Computed values

Ga<sub>4</sub>PAs<sub>2</sub>Sb (P-42m, tetragonal) by LDA → cell volume per atom 23 Å³ per atom
InGa<sub>4</sub>AlSb<sub>6</sub> (P3m1, trigonal) by PET-MAD-S 1.6 (machine-learned potential) → G<sub>VRH</sub> 27.53 GPa, E<sub>VRH</sub> 69.31 GPa, stiffness matrix element C11 88.71 GPa, stiffness matrix element C12 31.41 GPa, stiffness matrix element C13 21.80 GPa, stiffness matrix element C33 103.5 GPa
Ba<sub>3</sub>SrTa<sub>2</sub>O<sub>9</sub> (P-3m1, trigonal), +2.4% biaxial strain in the (10-10) plane by PBEsol → E(ε) − E(0) 9.162 meV atom⁻¹, mean in-plane stress (negative in compression) 3.837 GPa
SrAl<sub>2</sub>C<sub>2</sub> (P-3m1, trigonal) by r2SCAN → formation enthalpy -0.3 eV per atom
CaWO4 (P2/c) by HSE06 → calculated direct gap E<sub>g</sub>,dir 5.068 eV
MgAgCl<sub>3</sub> (R-3, rhombohedral) by PBEsol → static dielectric constant κ 9
alpha-Zr<sub>2</sub>N<sub>2</sub>S, -1.6% uniaxial strain along [0001] by M06-2X → calculated direct gap E<sub>g</sub>,dir 5.218 eV
ordered Mg<sub>0.5</sub>Zn<sub>0.5</sub>Pd (Fm-3m, cubic) by LDA → DOS near E<sub>F</sub> (about ±0.2 eV) 0.420 states/eV per atom, avg. Fermi velocity v<sub>F</sub> 7.041 10⁵ m/s
Ga<sub>4</sub>PAsSb<sub>2</sub> (Amm2, orthorhombic) by LDA → cell volume per atom 24 Å³ per atom
Sc<sub>6</sub>CoO<sub>12</sub> (R-3, rhombohedral) by PBEsol → total magnetic moment per atom 0.2 μ_B/atom
CdZn<sub>3</sub>SeTe<sub>2</sub>S (Pm, monoclinic) by evGW0@PBEsol → calculated energy gap 1.3 eV
Hg<sub>2</sub>Mg<sub>2</sub>S<sub>3</sub>Se (Pmm2, orthorhombic) by AM05 → formation enthalpy -0.7 eV per atom
Ga<sub>4</sub>SnSb<sub>2</sub>Te (I-42m, tetragonal), at 4 GPa by MS0 → calculated direct gap E<sub>g</sub>,dir 0.497 eV
HfPtSi (F-43m, cubic) by PBEsol → incompressibility 177 GPa
ScGe2SbSe2S3 (Cm) by HSE12+SOC (remark: doubtful: the cell and its end members may not have kept one structure) → mixing energy relative to ScGe<sub>2</sub>SbSe<sub>5</sub> and ScGe<sub>2</sub>SbS<sub>5</sub> in the Cm structure 7.870 meV atom⁻¹
Sr6Al4As5P3 (P1) by MACE-MPA-0 (machine-learned potential) → isotropic aggregate V<sub>S</sub> 2.659 km/s, Debye temperature Θ<sub>D</sub> from the average sound velocity 295.8 K
PbGe<sub>9</sub> (R3m, rhombohedral) by PBEsol → formation enthalpy 0.1 eV per atom
Ba<sub>2</sub>CoGa (R3m, rhombohedral), +0.5% uniaxial strain along [11-20] by PBEsol (remark: without LO-TO splitting) → highest-frequency Γ mode without LO–TO splitting 200 cm-1
GaNbO<sub>4</sub> (P2/c, monoclinic) by r2SCAN (remark: doubtful) → hole effective mass (harmonic mean over directions) 2.134 m_e
L21 MnFe<sub>2</sub>Ga by LAK (remark: not the ground state) → DOS near E<sub>F</sub> (about ±0.2 eV) 1.111 states/eV per atom, avg. Fermi velocity v<sub>F</sub> 2.545 10⁵ m/s, spin polarisation of the electronic states near the Fermi level -70.07 %, largest local magnetic moment (spin contribution) 3.411 Bohr magnetons
Ta2SiP (P4mm) by r2SCAN (remark: doubtful: two programs disagree under PBEsol) → phonon-induced electrical resistivity in the c direction at room temperature 70.25 uOhm cm
Hf2MoAg (Fm-3m) by PET-OMAD-S (machine-learned potential) → cell volume per atom 18 Å³ per atom
CuO (P4<sub>2</sub>/mmc, tetragonal), +1.5% biaxial strain in the (100) plane by vdW-DF-cx → min. optical phonon freq. at Γ (imag. as negative) 149.7 cm-1
RbNaBe<sub>2</sub>P<sub>2</sub> (P4mm, tetragonal) by MS1 → formation enthalpy -0.5 eV per atom